| formula | symmetry | case | theory | remark | result | measured |
|---|---|---|---|---|---|---|
| rhombohedral ordered In$_{0.75}$Ga$_{0.25}$P$_{0.25}$As$_{0.75}$ | R3m | - | r²SCAN+D4 | doubtful: the gap is so narrow that the bands may be crossed or inverted | calculated E$_g$ (direct) 0.056 eV | - |
| Pd2CuSn2 | P-3m1 | - | BEEF-vdW | - | density of states within about 0.2 eV of the Fermi energy 0.277 states/eV per atom | - |
| tetragonal BeCd$_3$Se$_4$ | I-42m | - | SCAN0 | - | calculated E$_g$ (direct) 2.938 eV | - |
| orthorhombic AsNO | I2$_1$2$_1$2$_1$ | lattice fixed to that of PNO | Hartree-Fock | - | calculated E$_g$ (direct) 13.03 eV | - |
| MgZnO2 | R-3m | - | AM05 | - | calculated E$_g$ 2.52 eV | Mg0.5Zn0.5O (alloy): band gap 4.5 eV (film, metastable solid solution) |
| monoclinic NbAsP | C2/m | +3.6% [001]/[010] shear strain | AM05 | - | E$_{strain}$ 7.412 meV per atom; shearing stress (τ) 3.940 GPa | - |
| tetragonal NaAg$_3$Br$_3$I | P4/mmm | - | DFT (PBEsol) | doubtful: the cell and its end members may not have kept one structure | mixing energy relative to Na$_4$Br$_3$I and Ag$_4$Br$_3$I in the Pm-3m structure 14.73 meV per atom | - |
| orthorhombic TiNb$_2$B$_4$ | Immm | - | HSE06 hybrid DFT | - | density of states within about 0.2 eV of the Fermi energy 0.144 states/eV per atom | - |
| MAX-phase Ti$_2$AlN | - | uniaxial strain ∥ [1-100]: -1% | MACE-MPA-0 (machine-learned potential) | - | mean atomic volume 13.1 Å³/atom | - |
| monoclinic TaWSi$_2$ | Pm | lattice fixed to that of TaWAl$_2$ | DFT-LDA | - | calculated E$_g$ 0.00 eV | - |
| cubic ScZrW$_4$ | F-43m | biaxially strained by -0.75% in the (111) plane | PET-OMAD-S (machine-learned potential) | - | E$_{strain}$ 2.093 meV per atom; ⟨σ$_∥$⟩ (tension positive) -2.452 GPa | - |
| cubic TiO$_2$ (titania) | Fd-3m | - | HSE06 hybrid DFT | - | calculated E$_g$ (direct) 3.357 eV | TiO2 (anatase, I41/amd): smallest direct gap 3.5 eV |
| tetragonal Ba$_2$Sc$_2$O$_5$ | P4/mmm | P = 9 GPa | DD-PBE0 | - | calculated E$_g$ 3.66 eV | - |
| cubic TiFeNiAl | F-43m | biaxially strained by +4.5% in the (001) plane | PBEsol+SOC | - | magnetic moment per atom 0.06 Bohr magnetons per atom | - |
| orthorhombic Ag$_8$CuNi | Cmmm | biaxially strained by -1.5% in the (001) plane | PET-OMAD-S (machine-learned potential) | - | frequency of the lowest Γ-point optical mode (negative values denote imaginary frequencies) 72.05 cm^-1 | - |
| tetragonal MnW$_5$Si$_2$ | P-4m2 | - | DFT (PBEsol) | - | heat of formation -0.11 eV/atom | - |
| cubic CaMgGe | F-43m | lattice fixed to that of CaMgSi | HLE17 | - | calculated E$_g$ (direct) 1.603 eV | - |
| trigonal Ba$_3$As$_2$ (barium arsenide) | P-3m1 | - | HSE06 hybrid DFT | - | calculated E$_g$ 0.88 eV | - |
| SnSiGe2 | P3m1 | +2% biaxial strain in the (0001) plane | GFN1-xTB (tight binding) | - | mean atomic volume 26.3 Å³/atom | - |
| rhombohedral In$_4$NSb$_3$ | R3m | - | r2SCAN meta-GGA | - | heat of formation 0.08 eV/atom | - |
| hexagonal LuAuO$_2$ | P6$_3$/mmc | - | r²SCAN+D3(BJ) | - | frequency of the lowest Γ-point optical mode (negative values denote imaginary frequencies) 19.95 cm^-1; direction-averaged optical dielectric constant 5.498; directionally averaged long-wavelength refractive index 2.345; Δn (n$_e$ − n$_o$) -0.160 | - |
| trigonal ZnTiN$_2$ (zinc titanium nitride) | P3m1 | - | DFT (PBEsol) | - | static relative permittivity 143.6 | - |
| rhombohedral Cd$_2$AuZn$_3$ | R-3m | - | MACE-MPA-0 (machine-learned potential) | - | frequency of the lowest Γ-point optical mode (negative values denote imaginary frequencies) 31.42 cm^-1 | - |
| tetragonal CaHfPt$_2$ | P4/mmm | - | r2SCAN meta-GGA | - | density of states within about 0.2 eV of the Fermi energy 0.506 states/eV per atom; average electron speed at the Fermi level 6.004 10⁵ m/s; directionally averaged bare plasma frequency 5.500 eV; ħω_p,ab 5.769 eV; c-axis unscreened plasma energy 4.916 eV; direction-averaged resistivity scaling figure of merit (ρ$_{0λ}$) 11.76 10⁻¹⁶ Ω m² | - |
| V2Pd2C | R-3m | - | DFT (PBEsol) | - | heat of formation -0.44 eV/atom | - |
| tetragonal Y$_3$OsZn$_2$ | P4/mmm | - | HSE06 hybrid DFT | - | heat of formation -0.35 eV/atom | - |
| tetragonal Hf$_3$C$_2$N | I4/mmm | - | DFT (PBEsol) | - | bulk modulus K 268 GPa | - |
| tetragonal Ta$_2$Pd | P4/nmm | P = 2 GPa | HSE06 hybrid DFT | - | mean atomic volume 16.8 Å³/atom | - |
| orthorhombic Al$_2$BAs$_2$Sb | Imm2 | - | DFT-LDA | - | harmonic mean of the directional hole effective masses 0.221 mₑ | - |
| ScAlF6 | Fm-3m | on the lattice of YAlF6 | HSE06 hybrid DFT | - | calculated E$_g$ (direct) 8.333 eV | - |
| ZrGeO4 | Cmmm | - | SevenNet-0 (machine-learned potential) | - | bulk modulus K 196 GPa | ZrGeO4 (I41/a): bulk modulus 238 GPa |
| orthorhombic Cs$_2$PtP$_2$ | Cmcm | - | SCAN | - | calculated E$_g$ (direct) 1.165 eV | - |